Calculated properties

At the LAK on r2SCAN geometries level, an O atom (neighbours Ga at 1.92 Å (which has 3 O), Zn at 1.95 Å (4 O), Zn at 2.09 Å (4 O), Zn at 2.11 Å (4 O); 2.79 Å from the defect) at an O vacancy (charge +1; the missing O was bonded to 1 In, 2 Ga and 1 Zn; nearest metals Ga at 1.7 Å, Zn at 2.2 Å, In at 2.6 Å, Ga at 2.8 Å and Ga at 3.1 Å) in amorphous indium gallium zinc oxide with an atomic ratio of In:Ga:Zn = 1:3:6 (remark: a learned potential made the glass; this form is never the stable one in HSE06) shows a s-like net spin within the atom's PAW radius of 0.010 electrons and a p-projected spin density integrated over the atomic PAW sphere of 0.063 electrons.
According to LAK on r2SCAN geometries, an O atom (neighbours Zn at 1.96 Å (which has 4 O), In at 2.11 Å (6 O), Zn at 2.13 Å (5 O), In at 2.14 Å (4 O); 3.0 Å from the defect) at an O vacancy (charge +1; the missing O was bonded to 3 In and 1 Zn; nearest metals Zn at 1.8 Å, In at 2.3 Å, In at 2.5 Å, In at 2.8 Å and In at 2.9 Å) in amorphous indium gallium zinc oxide with an atomic ratio of In:Ga:Zn = 5:1:6 (remark: a learned potential made the glass; it may ionize in a larger cell; this form is never the stable one in HSE06) has a s-like net spin within the atom's PAW radius of 0.007 electrons and a p-projected spin density integrated over the atomic PAW sphere of 0.074 electrons.
At the r2SCAN meta-GGA level, an O atom (neighbours Ga at 1.91 Å (which has 4 O), Zn at 1.91 Å (4 O), In at 2.05 Å (3 O); 2.42 Å from the defect) at an O vacancy holding one H (charge 0; as H on metal; the missing O was bonded to 3 In and 1 Ga; nearest metals Ga at 1.9 Å, In at 2.3 Å, In at 2.5 Å, In at 2.8 Å and In at 2.9 Å) in low-density a-InGaZnO<sub>4</sub> (ρ = 5.53 g/cm³) (remark: a learned potential made the glass; this form is never the stable one in HSE06) shows a s-like net spin within the atom's PAW radius of 0.004 electrons and a p-projected spin density integrated over the atomic PAW sphere of 0.070 electrons.
At the r2SCAN meta-GGA level, a Ga atom (neighbours O at 1.83, 1.85 and 1.88 Å; nearest metal Ga at 2.97 Å; 1.94 Å from the defect) with the most spin in its sphere at an O vacancy (charge +1; the missing O was bonded to 1 Ga and 2 Zn; nearest metals Ga at 1.9 Å, Zn at 2.1 Å, Zn at 2.5 Å, Zn at 3.2 Å and Ga at 3.3 Å) in amorphous indium gallium zinc oxide with an atomic ratio of In:Ga:Zn = 1:1:2 (remark: a learned potential made the glass; this form is never the stable one in HSE06) shows a s-like net spin within the atom's PAW radius of 0.098 electrons, a p-projected spin density integrated over the atomic PAW sphere of 0.106 electrons and an on-site d spin population (PAW sphere) of 0.005 electrons.
According to r2SCAN meta-GGA, an O atom (neighbours Zn at 2.01 Å (which has 4 O), In at 2.10 Å (5 O), In at 2.12 Å (3 O); 2.85 Å from the defect) at an O vacancy (charge +1; the missing O was bonded to 1 In and 2 Zn; nearest metals In at 1.4 Å, Zn at 2.5 Å, Zn at 2.8 Å, In at 3.0 Å and Zn at 3.2 Å) in amorphous In-Ga-Zn oxide (In:Ga:Zn = 2:1:3) (remark: a learned potential made the glass; this form is never the stable one in HSE06) has a s-like net spin within the atom's PAW radius of 0.007 electrons and a p-projected spin density integrated over the atomic PAW sphere of 0.065 electrons.
At the HSE06 on r2SCAN geometries level, an O atom (neighbours Ga at 1.87 Å (which has 4 O), Zn at 1.90 Å (3 O), Zn at 2.01 Å (5 O), Zn at 2.20 Å (5 O); 3.04 Å from the defect) at an O vacancy (charge +1; the missing O was bonded to 4 Zn; nearest metals Zn at 1.8 Å, Zn at 1.9 Å, Zn at 2.0 Å, Zn at 2.4 Å and Zn at 3.1 Å) in amorphous Ga-Zn mixed oxide with a molar Ga-to-Zn ratio of 1:5 (remark: a learned potential made the glass; this form is never the stable one in HSE06) shows a s-like net spin within the atom's PAW radius of 0.004 electrons and a p-projected spin density integrated over the atomic PAW sphere of 0.047 electrons.
At the HSE06 on r2SCAN geometries level, an O atom (neighbours Ga at 1.87 Å (which has 4 O), Zn at 1.98 Å (4 O), Zn at 2.03 Å (4 O), Zn at 2.15 Å (4 O); 2.49 Å from the defect) at interstitial H (charge 0; as H on metal; nearest metals Zn at 1.7 Å, Zn at 1.9 Å, Zn at 2.9 Å, Zn at 3.0 Å and Ga at 3.1 Å) in amorphous Ga-Zn mixed oxide with a molar Ga-to-Zn ratio of 1:2 (remark: a learned potential made the glass; this form is never the stable one in HSE06) shows a s-like net spin within the atom's PAW radius of 0.005 electrons and a p-projected spin density integrated over the atomic PAW sphere of 0.094 electrons.
According to r2SCAN meta-GGA, an In atom (neighbours O at 2.13, 2.13, 2.21, 2.21 and 2.30 Å; nearest metal Ga at 3.12 Å; 4.55 Å from the defect) at an O vacancy (charge +1; the missing O was bonded to 3 Ga; nearest metals Ga at 1.8 Å, Ga at 2.5 Å, Ga at 2.7 Å, In at 3.0 Å and Ga at 3.3 Å) in amorphous In-Ga mixed oxide with a molar In-to-Ga ratio of 1:1 (remark: a learned potential made the glass; it may ionize in a larger cell; this form is never the stable one in HSE06) has a s-like net spin within the atom's PAW radius of 0.005 electrons, a p-projected spin density integrated over the atomic PAW sphere of 0.001 electrons and an on-site d spin population (PAW sphere) of 0.000 electrons.
According to LAK on r2SCAN geometries, an O atom (neighbours Ga at 1.91 Å (which has 3 O), In at 2.16 Å (6 O), In at 2.26 Å (5 O); 2.95 Å from the defect) at an O vacancy (charge +1; the missing O was bonded to 1 In, 2 Ga and 1 Zn; nearest metals Ga at 1.8 Å, In at 1.9 Å, Ga at 2.5 Å, Zn at 2.6 Å and Ga at 3.8 Å) in amorphous indium gallium zinc oxide with an atomic ratio of In:Ga:Zn = 1:2:1 (remark: a learned potential made the glass; this form is never the stable one in HSE06) has a s-like net spin within the atom's PAW radius of 0.006 electrons and a p-projected spin density integrated over the atomic PAW sphere of 0.073 electrons.
According to LAK on r2SCAN geometries, an In atom (neighbours O at 2.10, 2.16, 2.17, 2.20 and 2.21 Å; nearest metal Zn at 3.05 Å; 2.19 Å from the defect) at an O vacancy (charge +1; the missing O was bonded to 3 In; nearest metals In at 2.2 Å, In at 2.2 Å, In at 2.4 Å, Zn at 3.2 Å and Zn at 3.4 Å) in amorphous In-Zn mixed oxide with a molar In-to-Zn ratio of 1:1 (remark: a learned potential made the glass; it may ionize in a larger cell; this form is never the stable one in HSE06) has a s-like net spin within the atom's PAW radius of 0.033 electrons, a p-projected spin density integrated over the atomic PAW sphere of 0.027 electrons and an on-site d spin population (PAW sphere) of 0.006 electrons.
According to r2SCAN meta-GGA, a Ga atom (neighbours O at 1.83, 1.86 and 1.96 Å; H at 2.20 Å; nearest metal Ga at 3.01 Å; 1.87 Å from the defect) with the most spin in its sphere at an O vacancy holding two H (charge +1; as H2; the missing O was bonded to 3 Ga; nearest metals Ga at 1.9 Å, Ga at 2.4 Å, Ga at 2.8 Å, Ga at 3.0 Å and Ga at 3.2 Å) in amorphous In-Ga-Zn oxide (In:Ga:Zn = 1:4:1) (remark: a learned potential made the glass; this form is never the stable one in HSE06) has a s-like net spin within the atom's PAW radius of 0.175 electrons, a p-projected spin density integrated over the atomic PAW sphere of 0.134 electrons and an on-site d spin population (PAW sphere) of 0.000 electrons.
According to LAK on r2SCAN geometries, an In atom (neighbours O at 2.11, 2.13, 2.14, 2.22 and 2.27 Å; H at 1.98 Å; nearest metal Zn at 3.15 Å; 1.98 Å from the defect) at interstitial H (charge 0; as H on metal; nearest metals Zn at 1.7 Å, In at 2.0 Å, Zn at 2.7 Å, In at 2.8 Å and Zn at 3.2 Å) in amorphous indium gallium zinc oxide with an atomic ratio of In:Ga:Zn = 1:1:4 (remark: a learned potential made the glass; the structure isn't a minimum in HSE06; this form is never the stable one in HSE06) has a s-like net spin within the atom's PAW radius of -0.007 electrons, a p-projected spin density integrated over the atomic PAW sphere of -0.003 electrons and an on-site d spin population (PAW sphere) of 0.012 electrons.
According to r2SCAN meta-GGA, an In atom (neighbours O at 2.09, 2.13, 2.14, 2.16 and 2.17 Å; nearest metal Zn at 3.05 Å; 5.27 Å from the defect) at an O vacancy (charge +1; the missing O was bonded to 2 In and 2 Zn; nearest metals In at 1.8 Å, Zn at 2.3 Å, In at 2.6 Å, Zn at 3.2 Å and Zn at 3.3 Å) in amorphous In-Zn mixed oxide with a molar In-to-Zn ratio of 1:3 (remark: a learned potential made the glass; it may ionize in a larger cell; this form is never the stable one in HSE06) has a s-like net spin within the atom's PAW radius of 0.002 electrons, a p-projected spin density integrated over the atomic PAW sphere of 0.002 electrons and an on-site d spin population (PAW sphere) of 0.000 electrons.
At the r2SCAN meta-GGA level, a Ga atom (neighbours O at 1.82, 1.83, 1.90 and 1.93 Å; nearest metal Ga at 3.01 Å; 3.19 Å from the defect) at interstitial H (charge 0; as H on metal; nearest metals Zn at 1.7 Å, Zn at 2.8 Å, Ga at 3.2 Å, Ga at 3.3 Å and Ga at 3.4 Å) in amorphous Ga-Zn mixed oxide with a molar Ga-to-Zn ratio of 2:1 (remark: a learned potential made the glass; this form is never the stable one in HSE06) shows a s-like net spin within the atom's PAW radius of 0.000 electrons, a p-projected spin density integrated over the atomic PAW sphere of -0.001 electrons and an on-site d spin population (PAW sphere) of 0.000 electrons.
According to HSE06 on r2SCAN geometries, a Ga atom (neighbours O at 1.88, 1.89, 1.93 and 1.94 Å; H at 1.96 Å; nearest metal Ga at 2.93 Å; 1.96 Å from the defect) at an O vacancy holding two H (charge +1; as H2; the missing O was bonded to 3 Ga; nearest metals Ga at 2.2 Å, Ga at 2.2 Å, Ga at 2.5 Å, In at 3.5 Å and Ga at 3.7 Å) in amorphous In-Ga mixed oxide with a molar In-to-Ga ratio of 1:5 (remark: a learned potential made the glass; it may ionize in a larger cell; this form is never the stable one in HSE06) has a s-like net spin within the atom's PAW radius of 0.047 electrons, a p-projected spin density integrated over the atomic PAW sphere of 0.048 electrons and an on-site d spin population (PAW sphere) of 0.017 electrons.
According to HSE06 on r2SCAN geometries, a Ga atom (neighbours O at 1.80, 1.83 and 1.90 Å; H at 1.68 Å; nearest metal Zn at 3.16 Å; 1.68 Å from the defect) at an O vacancy holding one H (charge 0; as H on metal; the missing O was bonded to 2 In, 1 Ga and 1 Zn; nearest metals Ga at 2.0 Å, In at 2.1 Å, In at 2.2 Å, Zn at 2.4 Å and In at 3.4 Å) in amorphous indium gallium zinc oxide with an atomic ratio of In:Ga:Zn = 5:1:3 (remark: a learned potential made the glass; this form is never the stable one in HSE06) has a s-like net spin within the atom's PAW radius of 0.006 electrons, a p-projected spin density integrated over the atomic PAW sphere of 0.014 electrons and an on-site d spin population (PAW sphere) of 0.004 electrons.
At the HSE06 on r2SCAN geometries level, an O atom (neighbours Ga at 1.83 Å (which has 4 O), Zn at 1.91 Å (4 O), Ga at 1.91 Å (4 O); 2.11 Å from the defect) at an O vacancy (charge +1; the missing O was bonded to 2 Ga and 1 Zn; nearest metals Ga at 1.6 Å, Ga at 1.7 Å, Zn at 2.2 Å, Ga at 2.9 Å and Ga at 3.2 Å) in amorphous Ga-Zn mixed oxide with a molar Ga-to-Zn ratio of 5:1 (remark: a learned potential made the glass; this form is never the stable one in HSE06) shows a s-like net spin within the atom's PAW radius of 0.010 electrons and a p-projected spin density integrated over the atomic PAW sphere of 0.039 electrons.
According to HSE06 on r2SCAN geometries, an In atom (neighbours O at 2.02, 2.06, 2.07 and 2.21 Å; nearest metal Zn at 3.22 Å; 4.46 Å from the defect) at an O vacancy (charge +1; the missing O was bonded to 1 In and 3 Zn; nearest metals In at 2.2 Å, Zn at 2.2 Å, Zn at 2.3 Å, Zn at 2.5 Å and Zn at 3.7 Å) in amorphous indium gallium zinc oxide with an atomic ratio of In:Ga:Zn = 2:1:2 (remark: a learned potential made the glass; it may ionize in a larger cell; this form is never the stable one in HSE06) has a s-like net spin within the atom's PAW radius of 0.003 electrons, a p-projected spin density integrated over the atomic PAW sphere of 0.001 electrons and an on-site d spin population (PAW sphere) of 0.001 electrons.
At the LAK on r2SCAN geometries level, an O atom (neighbours Ga at 1.88 Å (which has 3 O), Ga at 1.92 Å (5 O), Ga at 1.93 Å (5 O); 2.9 Å from the defect) at an O vacancy (charge +1; the missing O was bonded to 3 Ga; nearest metals Ga at 1.8 Å, Ga at 1.9 Å, Ga at 2.2 Å, Ga at 3.4 Å and Ga at 3.5 Å) in Ga<sub>2</sub>O<sub>3</sub> in the amorphous state (remark: a learned potential made the glass; this form is never the stable one in HSE06) shows a s-like net spin within the atom's PAW radius of 0.007 electrons and a p-projected spin density integrated over the atomic PAW sphere of 0.071 electrons.
At the HSE06 on r2SCAN geometries level, a Ga atom (neighbours O at 1.81, 1.86, 1.87 and 1.91 Å; nearest metal Ga at 3.05 Å; 4.68 Å from the defect) at an O vacancy (charge +1; the missing O was bonded to 1 Ga and 3 Zn; nearest metals Ga at 1.8 Å, Zn at 2.1 Å, Zn at 2.7 Å, Ga at 2.8 Å and Zn at 3.1 Å) in amorphous Ga-Zn mixed oxide with a molar Ga-to-Zn ratio of 1:1 (remark: a learned potential made the glass; this form is never the stable one in HSE06) shows a s-like net spin within the atom's PAW radius of 0.002 electrons, a p-projected spin density integrated over the atomic PAW sphere of 0.003 electrons and an on-site d spin population (PAW sphere) of 0.001 electrons.
At the r2SCAN meta-GGA level, a Zn atom (neighbours O at 1.96, 1.96, 2.00 and 2.00 Å; H at 1.69 Å; nearest metal Zn at 2.96 Å; 1.69 Å from the defect) at interstitial H (charge 0; as H on metal; nearest metals Zn at 1.7 Å, In at 2.1 Å, In at 2.5 Å, Zn at 2.9 Å and Zn at 3.0 Å) in amorphous In-Zn oxide (In:Zn = 1:2) (remark: a learned potential made the glass; the structure isn't a minimum in HSE06; this form is never the stable one in HSE06) shows a s-like net spin within the atom's PAW radius of -0.013 electrons, a p-projected spin density integrated over the atomic PAW sphere of -0.008 electrons and an on-site d spin population (PAW sphere) of 0.094 electrons.
At the HSE06 on r2SCAN geometries level, a Ga atom (neighbours O at 1.81, 1.82 and 1.83 Å; nearest metal Ga at 2.75 Å; 1.76 Å from the defect) at an O vacancy (charge +1; the missing O was bonded to 2 Ga and 1 Zn; nearest metals Ga at 1.8 Å, Ga at 1.8 Å, Zn at 2.7 Å, Ga at 3.5 Å and Zn at 3.5 Å) in amorphous indium gallium zinc oxide with an atomic ratio of In:Ga:Zn = 2:3:1 (remark: a learned potential made the glass; this form is never the stable one in HSE06) shows a s-like net spin within the atom's PAW radius of 0.036 electrons, a p-projected spin density integrated over the atomic PAW sphere of 0.079 electrons and an on-site d spin population (PAW sphere) of 0.016 electrons.
At the LAK on r2SCAN geometries level, an In atom (neighbours O at 2.02, 2.11, 2.20 and 2.22 Å; nearest metal Zn at 2.77 Å; 1.6 Å from the defect) with the most spin in its sphere at an O vacancy (charge +1; the missing O was bonded to 2 In and 1 Zn; nearest metals In at 1.6 Å, Zn at 2.1 Å, In at 2.5 Å, In at 2.6 Å and Zn at 2.7 Å) in amorphous In-Zn mixed oxide with a molar In-to-Zn ratio of 5:1 (remark: a learned potential made the glass; it may ionize in a larger cell; this form is never the stable one in HSE06) shows a s-like net spin within the atom's PAW radius of 0.063 electrons, a p-projected spin density integrated over the atomic PAW sphere of 0.056 electrons and an on-site d spin population (PAW sphere) of 0.005 electrons.
According to LAK on r2SCAN geometries, a Ga atom (neighbours O at 1.85, 1.86, 1.91 and 1.94 Å; H at 1.95 Å; nearest metal In at 2.99 Å; 1.92 Å from the defect) at an O vacancy holding one H (charge 0; as H on metal; the missing O was bonded to 2 Ga and 1 Zn; nearest metals Ga at 1.9 Å, Zn at 1.9 Å, Ga at 2.5 Å, Ga at 3.2 Å and In at 3.4 Å) in amorphous indium gallium zinc oxide with an atomic ratio of In:Ga:Zn = 1:3:2 (remark: a learned potential made the glass; this form is never the stable one in HSE06) has a s-like net spin within the atom's PAW radius of 0.004 electrons, a p-projected spin density integrated over the atomic PAW sphere of 0.005 electrons and an on-site d spin population (PAW sphere) of 0.002 electrons.
According to r2SCAN meta-GGA, an In atom (neighbours O at 2.11, 2.11, 2.11, 2.23, 2.26 and 2.30 Å; nearest metal Ga at 3.02 Å; 5.13 Å from the defect) at an O vacancy (charge +1; the missing O was bonded to 2 In and 1 Ga; nearest metals Ga at 2.0 Å, In at 2.3 Å, In at 2.7 Å, Zn at 3.6 Å and Ga at 3.8 Å) in amorphous indium gallium zinc oxide with an atomic ratio of In:Ga:Zn = 10:1:1 (remark: a learned potential made the glass; this form is never the stable one in HSE06) has a s-like net spin within the atom's PAW radius of 0.002 electrons, a p-projected spin density integrated over the atomic PAW sphere of 0.002 electrons and an on-site d spin population (PAW sphere) of 0.001 electrons.
At the r2SCAN meta-GGA level, an In atom (neighbours O at 2.15, 2.15, 2.20 and 2.48 Å; nearest metal Zn at 2.93 Å; 3.68 Å from the defect) with the most spin in its sphere at an O vacancy holding one H (charge 0; as H on metal; the missing O was bonded to 3 In and 1 Zn; nearest metals Zn at 1.6 Å, In at 2.1 Å, In at 2.2 Å, In at 3.6 Å and In at 3.6 Å) in amorphous In-Ga-Zn oxide (In:Ga:Zn = 4:1:1) (remark: a learned potential made the glass; this form is never the stable one in HSE06) shows a s-like net spin within the atom's PAW radius of 0.145 electrons, a p-projected spin density integrated over the atomic PAW sphere of 0.089 electrons and an on-site d spin population (PAW sphere) of 0.002 electrons.
At the LAK on r2SCAN geometries level, a Ga atom (neighbours O at 1.82, 1.83, 1.88 and 2.10 Å; H at 1.74 Å; nearest metal Ga at 2.98 Å; 1.74 Å from the defect) at an O vacancy holding two H (charge +1; as two H on metals; the missing O was bonded to 1 In, 1 Ga and 2 Zn; nearest metals In at 1.8 Å, Zn at 2.2 Å, Zn at 2.2 Å, Ga at 2.3 Å and Zn at 3.5 Å) in amorphous indium gallium zinc oxide with an atomic ratio of In:Ga:Zn = 2:1:1 (remark: a learned potential made the glass; the structure isn't a minimum in HSE06; this form is never the stable one in HSE06) shows a s-like net spin within the atom's PAW radius of -0.002 electrons, a p-projected spin density integrated over the atomic PAW sphere of 0.008 electrons and an on-site d spin population (PAW sphere) of 0.014 electrons.
According to r2SCAN meta-GGA, an O atom (neighbours Ga at 1.91 Å (which has 4 O), Ga at 1.91 Å (4 O), Ga at 1.94 Å (5 O); 2.4 Å from the defect) at an O vacancy holding two H (charge +1; as two H on metals; the missing O was bonded to 1 In and 2 Ga; nearest metals Ga at 1.8 Å, In at 2.4 Å, In at 3.1 Å, Ga at 3.3 Å and Ga at 3.4 Å) in amorphous In-Ga mixed oxide with a molar In-to-Ga ratio of 1:2 (remark: a learned potential made the glass; this form is never the stable one in HSE06) has a s-like net spin within the atom's PAW radius of 0.003 electrons and a p-projected spin density integrated over the atomic PAW sphere of 0.031 electrons.